DFT results

Task: estimate the r²SCAN+rVV10 result for a top Y atom (originally bonded to 3 O and 3 F) carrying 1 I (the surface has 1 F fewer) on fluorinated bixbyite Y<sub>2</sub>O<sub>3</sub>(111), F areal density 3.1 × 10¹⁴ cm⁻² (lateral cell area of 1.94 nm²) (remark: a state may be metastable).
Answer: Bader net atomic charge (NAC) of Y 2.19 e, outward shift of the Y atom 0.00 Å, shortest bond distance from the Y atom to the surface 2.15 Å and remaining surface coordination of the Y atom, ligands excluded 5

Task: estimate the r²SCAN+rVV10 result for the point defect Y<sub>Al</sub> in ordered Ga<sub>0.5</sub>Al<sub>0.5</sub>Sb (P-4m2) (alloy with an ordered atomic arrangement).
Answer: Bader charge on Y for defect charge state q = 0 1.70 e